Q: What does HSE06 hybrid DFT give for interstitial C near the interface of nitrided SiO2 on the polar faces of 4H-SiC (5.9 Å into the 4H-SiC from interface 1, the Si face, (0001), of 4H-SiC against nitrided SiO2, bonded to 1 C + 2 Si at charge +2, bonded to 1 C + 3 Si at charge -2) (remark: one site in one model; shallow levels aren't counted; its rebonding leaves an atom further out short of a bond)?
A: The stable charge with the Fermi level at the VBM of 4H-SiC is 2 e and the stable charge with the Fermi level at the CBM of 4H-SiC is -2 e.